* cubic titanium(IV) carbide [Fm-3m, #225], interstitial Mn atom: optB86b-vdW on r2SCAN geometries magnetic moment of Mn 0.85 μB
* B-doped SiGe (F-43m, 3.7×10²⁰ cm⁻³, 1.56% of Ge sites substituted), ordered alloy phase, periodic dopants in the neutral charge state, undoped r2SCAN lattice vectors, spin-orbit effects omitted: LAK on r2SCAN geometries (remark: not checked against measurements) Fermi level below the valence band edge 0.184 eV, Fermi level below the conduction band edge 1.284 eV